Ba2CePtO6 (Fm-3m) / Boltzmann equation in r²SCAN / fraction of the phonon thermal conductivity carried by interband tunneling at room temperature (r2SCAN BTE): 6 % / mean phonon thermal conductivity at room temperature calculated with the r2SCAN functional: 5.74 W/(m K) / κL anisotropy (max/min) at room temperature from the r²SCAN phonon BTE: 1.00 / lowest directional κL at room temperature (r2SCAN, phonon BTE): 5.74 W/(m K)
La8O8Te3Se (P4/mmm) / r2SCAN meta-GGA / fraction of the phonon thermal conductivity carried by interband tunneling at room temperature (r2SCAN BTE): 4 % / lattice thermal conductivity anisotropy κ_max/κ_min at room temperature (r2SCAN): 3.4 / κ_lat along the lowest-conductivity axis (T = 300 K, r²SCAN): 2.25 W/(m K) / mode-averaged phonon linewidth normalized by frequency at room temperature with the r2SCAN meta-GGA: 1.9 % / max. principal κL (300 K, BTE, r2SCAN): 7.71 W/(m K) / MFP below which phonons contribute 50% of κ_lat at room temperature (r²SCAN, BTE): 14.3 nm
FeSbS (P21/c) / r2SCAN meta-GGA / fraction of the phonon thermal conductivity carried by interband tunneling at room temperature (r2SCAN BTE): 1 % / κL anisotropy (max/min) at room temperature from the r²SCAN phonon BTE: 1.22 / lowest directional κL at room temperature (r2SCAN, phonon BTE): 15.32 W/(m K) / average relative linewidth ⟨Γ/ω⟩ at room temperature from the r2SCAN phonon Boltzmann equation: 0.4 % / max. principal κL (300 K, BTE, r2SCAN): 18.70 W/(m K) / MFP below which phonons contribute 50% of κ_lat at room temperature (r²SCAN, BTE): 124.3 nm
RbZnAlP2 (Cccm) / Boltzmann equation in r²SCAN / fraction of the phonon thermal conductivity carried by interband tunneling at room temperature (r2SCAN BTE): 5 % / orientation-averaged phonon thermal conductivity at room temperature from r²SCAN Boltzmann transport calculations: 2.35 W/(m K)